r2SCAN run on AgSr2GeSi2 (Fmmm, No. 69) finished: elastic constant C11 = 156 GPa, elastic constant C12 = 20.6 GPa, elastic constant C13 = 35.8 GPa, elastic constant C22 = 91.5 GPa, elastic constant C23 = 20.1 GPa, elastic constant C33 = 157 GPa
r2SCAN run on PtAlGe (F-43m) finished: optical dielectric constant (real part, 633 nm) = -4.2, imaginary permittivity ε″ at 633 nm = 7.7